At the PBEsol level, the (1 0 0) facet of WTaSi4 (Cmmm) (6.9 Å film) shows a DOS within ~0.2 eV of EF of 0.725 states/eV per atom.

According to PBEsol, the (1 1 1) facet of carbon (Fd-3m) (18.6 Å film, hydrogen-capped) (remark: doubtful) has a calculated bandgap of 4.36 eV. When bulk C (diamond, Fd-3m) is measured, the band gap is 5.5 eV (300 K).

According to PET-OMAD-S (machine-learned potential), ordered Hf0.5Ti1.5N (Amm2) has a lowest ω_opt(Γ) (< 0 if imaginary) of 95.71 1/cm.

According to EAM (force field), the (1 1 1) facet of fcc cobalt metal (18.3 Å film) has a surface energy per unit area of 1.95 J/m2. In experiments on Co (Fm-3m), the mean surface energy is 1.95 J/m² (solid-vapour, near melting point).

At the PBE level, PbSi2Ge3 (I-4m2) shows an a-axis length of 4.124 Å, a c lattice constant of 17.84 Å, a ρ_calc of 5.266 g/cc, a nearest-neighbor distance averaged over all atoms of 2.505 Å and a shortest nearest-neighbor distance of 2.463 Å.

According to PBE, WCu5 (P6322) (remark: without LO-TO splitting) has a maximum zone-center phonon frequency (no LO-TO splitting) of 227 1/cm.

According to HSE06@PBE, AlSb (F-43m) has a calculated bandgap of 1.81 eV. Experiment gives AlSb (F-43m) a band gap of 1.6 eV (300 K).

According to SevenNet-0 (machine-learned potential), Hf2TiGeO8 (P2) has a volume of 12.8 Å³/atom.

At the r2SCAN level, a 2D sheet of In4Te2SeS (Cm) (1 layer) (remark: doubtful) shows a CBM depth below vacuum of 4.10 eV.

At the MACE-MPA-0 (machine-learned potential) level, the (010) surface of NaCdSb (Pnma) (9.4 Å film) shows a surface energy per unit area of 0.39 J/m2.

At the r2SCAN level, the (1 1 1) facet of diamond cubic elemental silicon (Fd-3m) (9.5 Å film, hydrogen-capped) shows a CBM depth below vacuum of 3.63 eV.

According to PET-MAD-S 1.6 (machine-learned potential), the (1 0 0) facet of t-zirconium(IV) oxide (3.6 Å film) has a surface energy per unit area of 1.06 J/m2. Experimentally, ZrO2 (tetragonal, P42/nmc) has a mean surface energy of 0.9 J/m² (powder, nanostructure, surface enthalpy, nanocrystalline, area from XRD crystallite size, oxide melt solution calorimetry).

According to PBE, the (11-20) facet of nickel trialuminide (R-3m) (7.2 Å film) has a DOS within ~0.2 eV of EF of 0.521 states/eV per atom.

At the LDA level, PtNiGe2 (Pmc21) shows a DOS within ~0.2 eV of EF of 0.303 states/eV per atom.

At the LDA (VWN) level, the (10-10) facet of hcp zinc metal (13.6 Å film) shows a calculated bandgap of 0.00 eV. As measured, bulk Zn (P63/mmc) has a band gap of 0 eV (a metal, no gap).

At the PBEsol level, Al6N3AsP2 (P31m) shows a ΔEf of -0.62 eV/atom.